Simulation summary

reaction MoCp(CO)2(NO)* → Mo(cyclo[CCHCHCHCH])(CO)2(NO)* + H* on Mo(110) precovered with 4.6 H per nm², simulation cell of 1.75 nm² in the surface plane by harmonic transition-state theory on rev-vdW-DF2 (remark: this method missed its lab check on clean surfaces' barriers; the barrier may be too high, as the path starts above the reactants' lowest state; may be too fast, as any rise to the separated fragments isn't counted) => log10(kf/s⁻¹) at 200 °C -1.1, log10(kf/s⁻¹) at 300 °C 1.5, log10(kf/s⁻¹) at 400 °C 3.4, log10 of the reactive uptake coefficient at 300 °C, excluding site blocking by the layer 0.0
CHNH2(ads) → CHNH(ads) + H(ads) on NiSi(111) with mixed Ni/Si termination by harmonic transition-state theory on rev-vdW-DF2 (remark: this method missed its lab check on barriers) => log10(kf/s⁻¹) at 200 °C 4.6, log10(kf/s⁻¹) at 300 °C 6.1, log10(kf/s⁻¹) at 400 °C 7.2, log10(k_rev/s⁻¹) at 300 °C, per site at unit coverages 2.1
loss of one O atom from adsorbed CH3O to the surface, forming CH3* and O*, on Si-terminated MoSi2(112) in the tetragonal phase by harmonic transition-state theory on optB88-vdW//rev-vdW-DF2 (remark: the same calculation in rev-vdW-DF2 missed its lab check on barriers) => log10(kf/s⁻¹) at 200 °C -5.6, log10(kf/s⁻¹) at 300 °C -2.2, log10(kf/s⁻¹) at 400 °C 0.3, log10(k_rev/s⁻¹) at 300 °C, per site at unit coverages -10.9
reaction WOF4* + SiI3* → WOF3* + SiFI3* on the Si-terminated tetragonal WSi2(112) surface by harmonic transition-state theory on RPBE//rev-vdW-DF2 (remark: further bonds break past the saddle) => log10 of the forward reaction rate per site in s⁻¹ at unit coverages and 200 °C 5.6, log10 of the forward reaction rate per site in s⁻¹ at unit coverages and 300 °C 6.8, log10 of the forward reaction rate per site in s⁻¹ at unit coverages and 400 °C 7.7, log10(k_rev/s⁻¹) at 300 °C, per site at unit coverages 4.9
loss of one H atom from adsorbed CH2C(CH)N to the surface, forming CHC(CH)N* and H*, on Si-terminated CoSi2(111) by harmonic transition-state theory on rev-vdW-DF2 (remark: this method missed its lab check on barriers) => log10(kf/s⁻¹) at 200 °C 3.7, log10(kf/s⁻¹) at 300 °C 5.4, log10(kf/s⁻¹) at 400 °C 6.6, log10(k_rev/s⁻¹) at 300 °C, per site at unit coverages 9.0
the reaction CHOH* → COH* + H* on W(110) by harmonic transition-state theory on r²SCAN+rVV10//rev-vdW-DF2 (remark: the same calculation in rev-vdW-DF2 missed its lab check on barriers) => log10(kf/s⁻¹) at 200 °C 12.1, log10(kf/s⁻¹) at 300 °C 12.2, log10(kf/s⁻¹) at 400 °C 12.4, log10(k_rev/s⁻¹) at 300 °C, per site at unit coverages 2.5
dissociation of SiClN(C(CH3)(NCH(CH3)2))(CH(CH3)2)* into iPr-amd* and SiCl* on Si-terminated NiSi2(111), iPr-amd: N,N'-diisopropylacetamidinate by harmonic transition-state theory on RPBE//rev-vdW-DF2 (remark: the barrier may be too low, as DFT didn't follow the whole path) => log10(kf/s⁻¹) at 200 °C 7.1, log10(kf/s⁻¹) at 300 °C 8.2, log10(kf/s⁻¹) at 400 °C 8.9, log10(k_rev/s⁻¹) at 300 °C, per site at unit coverages 6.2
c-[C(C(C)(CH))CHCHC(CH2)CHCH]* + O* → c-[C(C(C)2)CHCHC(CH2)CHCH]* + OH* on Ru(0001) by harmonic transition-state theory on rev-vdW-DF2 (remark: this method missed its lab check on barriers) => log10 of the forward reaction rate per site in s⁻¹ at unit coverages and 200 °C -2.1, log10 of the forward reaction rate per site in s⁻¹ at unit coverages and 300 °C 0.7, log10 of the forward reaction rate per site in s⁻¹ at unit coverages and 400 °C 2.6, log10(k_rev/s⁻¹) at 300 °C, per site at unit coverages 5.5
the reaction Al(Me-amd)(C2H5)2* → Al(C2H5)2* + Me-amd* on Al-terminated θ-CuAl2(001), Me-amd: N,N'-dimethylacetamidinate by harmonic transition-state theory on RPBE//rev-vdW-DF2 (remark: a lower path, on which other bonds change too, may exist; DFT didn't follow the whole path) => log10(kf/s⁻¹) at 200 °C 0.6, log10(kf/s⁻¹) at 300 °C 2.9, log10(kf/s⁻¹) at 400 °C 4.5, log10(k_rev/s⁻¹) at 300 °C, per site at unit coverages -0.9, log₁₀ of the surface reaction probability per collision from the gas phase at 300 °C -20.2
the reaction IrCp(CO)2* → IrCp(CO)* + CO* on Si-terminated IrSi(011) (axes b < a < c) by harmonic transition-state theory on optB88-vdW//rev-vdW-DF2 (remark: the same calculation in rev-vdW-DF2 missed its lab check on barriers) => log10(kf/s⁻¹) at 200 °C 13.0, log10(kf/s⁻¹) at 300 °C 13.1, log10(kf/s⁻¹) at 400 °C 13.1, log10(k_rev/s⁻¹) at 300 °C, per site at unit coverages 10.0, log₁₀ of the surface reaction probability per collision from the gas phase at 300 °C 0.0
I loss from SiBr2I* to give SiBr2* and I* on Si-terminated C49-TiSi2(021) (a axis shortest, b axis longest) by harmonic transition-state theory on r²SCAN+rVV10//rev-vdW-DF2 (remark: the same calculation in rev-vdW-DF2 missed its lab check on barriers; the surface itself rearranges; a bond is so stretched that an adsorbate may be little more than its pieces; a lower path, on which other bonds change too, may exist; the barrier may be far too high, as the path may not begin at the reactant's lowest pose) => log10(kf/s⁻¹) at 200 °C 9.4, log10(kf/s⁻¹) at 300 °C 10.0, log10(kf/s⁻¹) at 400 °C 10.5
loss of one I atom from adsorbed SiI2CH3 to the surface, forming SiICH3* and I*, on Si-terminated TaSi2(10-12) by harmonic transition-state theory on RPBE//rev-vdW-DF2 => log10(kf/s⁻¹) at 200 °C 11.3, log10(kf/s⁻¹) at 300 °C 11.6, log10(kf/s⁻¹) at 400 °C 11.8
CH3CH2CH2CH2(ads) → CH3CH2CH2CH(ads) + H(ads) on RhAl(110) with mixed Al/Rh termination by harmonic transition-state theory on rev-vdW-DF2 (remark: this method missed its lab check on barriers) => log10(kf/s⁻¹) at 200 °C 6.8, log10(kf/s⁻¹) at 300 °C 7.9, log10(kf/s⁻¹) at 400 °C 8.7, log10(k_rev/s⁻¹) at 300 °C, per site at unit coverages 8.9
the reaction SiCl2CH2CHCH2* → CH2CHCH2* + SiCl2* on Co/Si-terminated CoSi(100) by harmonic transition-state theory on RPBE//rev-vdW-DF2 => log10(kf/s⁻¹) at 200 °C 3.1, log10(kf/s⁻¹) at 300 °C 4.8, log10(kf/s⁻¹) at 400 °C 5.9, log10(k_rev/s⁻¹) at 300 °C, per site at unit coverages 8.6
carbon-depositing step CCCC* → CCC* + C* on aluminum-terminated RuAl(100) by harmonic transition-state theory on r²SCAN+rVV10//rev-vdW-DF2 (remark: the same calculation in rev-vdW-DF2 missed its lab check on barriers) => log10(kf/s⁻¹) at 200 °C -8.8, log10(kf/s⁻¹) at 300 °C -5.0, log10(kf/s⁻¹) at 400 °C -2.3, log10(k_rev/s⁻¹) at 300 °C, per site at unit coverages 5.5
the reaction Ni(C2H5)Cl* + H* → NiCl* + C2H6* on Al/Ni-terminated NiAl(110) by harmonic transition-state theory on optB88-vdW//rev-vdW-DF2 (remark: the same calculation in rev-vdW-DF2 missed its lab check on barriers; the saddle is only one stage's, and another may be higher; DFT didn't follow the whole path) => log10 of the forward reaction rate per site in s⁻¹ at unit coverages and 200 °C 9.0, log10 of the forward reaction rate per site in s⁻¹ at unit coverages and 300 °C 9.7, log10 of the forward reaction rate per site in s⁻¹ at unit coverages and 400 °C 10.2, log10(k_rev/s⁻¹) at 300 °C, per site at unit coverages 6.6